Calculated properties

- copper aluminum telluride (CuAlTe<sub>2</sub>) in I-42d, +3% biaxial strain in the (100) plane: MACE-MPA-0+D3(BJ) (machine-learned potential) lowest optical phonon frequency at Γ (imaginary shown as negative) 55.24 cm^-1
- lead cadmium tin selenide (Pb<sub>2</sub>CdSnSe<sub>4</sub>) in R3m, +1.6% uniaxial strain along [0001], other dimensions held: DD-PBE0 computed energy gap 0.64 eV
- In<sub>2</sub>Ga<sub>4</sub>As<sub>3</sub>NSb<sub>2</sub> in P1: PBEsol (remark: doubtful: it relaxed to a cell whose proportions differ from the given one's by over 8%) E<sub>form</sub> -0.14 eV/atom
- intermetallic Ru<sub>2</sub>IrNi<sub>2</sub>Al<sub>5</sub> in P4mm: PET-OMat-S (machine-learned potential) bulk elastic modulus 185 GPa
- AlIn<sub>2</sub>Se<sub>2</sub>S<sub>2</sub> in C2/m: HSE06 near-Fermi-level density of states (DOS, window half-width ≈ 0.4 eV) 0.203 states/eV per atom, G<sub>VRH</sub> 30.27 GPa, isotropic Young's modulus in the Voigt–Reuss–Hill (VRH) scheme 76.38 GPa, ω<sub>max</sub>(Γ) of the simulation cell 269.8 cm^-1, energy of mixing ΔE<sub>mix</sub> (reference states: In<sub>3</sub>Se<sub>2</sub>S<sub>2</sub> and Al<sub>3</sub>Se<sub>2</sub>S<sub>2</sub>, both in space group C2/m) 43.06 meV atom⁻¹, Voigt-Reuss-Hill Poisson ratio ν<sub>VRH</sub> 0.262
- molybdenum zirconium nitride (Mo<sub>2</sub>ZrN) in Cmmm: r²SCAN near-Fermi-level density of states (DOS, window half-width ≈ 0.2 eV) 0.786 states/eV per atom, average electron speed at the Fermi level 3.381 10⁵ m/s
- Pb<sub>5</sub>Ge<sub>2</sub>S<sub>5</sub>Se<sub>2</sub> in R3m: PBEsol (remark: without LO-TO splitting) highest phonon wavenumber at q = 0 (without LO–TO splitting) 239 cm^-1
- K2NaLiZn2Se4 in C222: r2SCAN+SOC mean atomic volume 24.5 Å3/atom
- CsRbThSrS4 in P2/m: r²SCAN (remark: doubtful) hole effective mass (harmonic mean over directions) 0.914 m0
- HgZn<sub>4</sub>SSe<sub>4</sub> in R3m: r²SCAN crystallographic density D<sub>x</sub> 5.773 g/cm^3, mean nearest-neighbor separation 2.438 Å, lattice parameter a 4.023 Å, cell parameter along the c axis 49.87 Å, average of the 4 shortest interatomic distances from the Hg site 2.622 Å
- Al<sub>4</sub>P<sub>3</sub>As in R3m, -1% biaxial strain in the (0001) plane: RS-DDH computed energy gap 2.02 eV
- Al3Ga2P3Se3 in Pmm2: HSE06 ω<sub>max</sub>(Γ) of the simulation cell 455.1 cm^-1, energy of mixing ΔE<sub>mix</sub> (reference states: Ga<sub>5</sub>P<sub>3</sub>Se<sub>3</sub> and Al<sub>5</sub>P<sub>3</sub>Se<sub>3</sub>, both in space group Pmm2) -7.951 meV atom⁻¹
- intermetallic Sr<sub>2</sub>CdCu in R3m: HSE06 near-Fermi-level density of states (DOS, window half-width ≈ 0.2 eV) 0.608 states/eV per atom, average electron speed at the Fermi level 5.731 10⁵ m/s
- Hg<sub>4</sub>SeTe<sub>3</sub> in R3m: r²SCAN crystallographic density D<sub>x</sub> 7.721 g/cm^3, mean nearest-neighbor separation 2.781 Å, lattice parameter a 4.584 Å, cell parameter along the c axis 44.83 Å, average of the 4 shortest interatomic distances from the Hg site 2.806 Å
- intermetallic Ir<sub>3</sub>In<sub>2</sub>Al in P4/mmm: r²SCAN crystallographic density D<sub>x</sub> 14.74 g/cm^3, mean nearest-neighbor separation 2.698 Å, lattice parameter a 3.018 Å, cell parameter along the c axis 10.31 Å, average of the 8 shortest interatomic distances from the In site 2.815 Å
- Mg4BiPN6 in Cm: PBEsol Debye temperature Θ<sub>D</sub> from the average sound velocity 522.6 K
- magnesium mercury zinc telluride (MgHg<sub>2</sub>ZnTe<sub>4</sub>) in R3m: PBEsol mean atomic volume 32.5 Å3/atom
- YNaSTe in R3m, on the lattice of YInSTe: M06 computed E<sub>g</sub>^dir 3.155 eV
- yttrium bismuth oxide (Y<sub>2</sub>BiO<sub>2</sub>) in I4/mmm, +3% uniaxial strain along [100]: mBEEF near-Fermi-level density of states (DOS, window half-width ≈ 0.2 eV) 0.119 states/eV per atom, uniaxial stress (tension positive) 2.599 GPa
- intermetallic BaCa<sub>2</sub>Zn<sub>2</sub> in Cmmm: r2SCAN+SOC E<sub>form</sub> -0.18 eV/atom
- intermetallic Sc<sub>3</sub>Ru<sub>2</sub>Al in P4/mmm: optPBE-vdW mean atomic volume 17.7 Å3/atom
- TlGaO<sub>2</sub>Cl<sub>2</sub> in C2/c: r2SCAN+D4 (remark: doubtful) hole effective mass (harmonic mean over directions) 1.882 m0
- intermetallic Mg<sub>4</sub>Co in I4/m: EAM (force field) lowest optical phonon frequency at Γ (imaginary shown as negative) 132.3 cm^-1
- Cd<sub>2</sub>HgSTe<sub>2</sub> in P3m1: r²SCAN mean atomic volume 31.9 Å3/atom
- ε-Bi<sub>2</sub>O<sub>3</sub>, +3% biaxial strain in the (100) plane, other dimensions held: MACE-MPA-0 (machine-learned potential) (remark: doubtful: it relaxed to a cell whose proportions differ from the given one's by over 8%) strain energy E<sub>s</sub> 10.71 meV atom⁻¹, mean in-plane stress (negative in compression) 2.568 GPa
- Ba<sub>2</sub>GaSbO<sub>6</sub> in Fm-3m: HSE06 (remark: doubtful) hole effective mass (harmonic mean over directions) 1.009 m0
- YSc2In3Te6 in C2/m: mTASK hole effective mass (harmonic mean over directions) 0.147 m0
- scandium gold gallium silicide (Sc<sub>3</sub>AuGa<sub>3</sub>Si<sub>2</sub>) in P-62m: LAK near-Fermi-level density of states (DOS, window half-width ≈ 0.2 eV) 0.499 states/eV per atom
- Ta2WCO2 in Amm2: LDA (remark: doubtful: it includes the strain energy of another functional's geometry) E<sub>form</sub> -1.16 eV/atom
- barium iridium palladium oxide (Ba<sub>2</sub>IrPdO<sub>6</sub>) in Fm-3m, on the lattice of Ba2IrNiO6: TM near-Fermi-level density of states (DOS, window half-width ≈ 0.2 eV) 0.510 states/eV per atom, electron spin polarization in an energy window around E<sub>F</sub> -59.10 %, largest local magnetic moment (spin contribution) 1.487 μB
- Hf2TiN in P63/mmc: HSE06 near-Fermi-level density of states (DOS, window half-width ≈ 0.2 eV) 0.454 states/eV per atom
- Mg<sub>4</sub>S<sub>2</sub>SeTe in R3m: PBEsol (remark: doubtful) low-frequency dielectric constant 7.5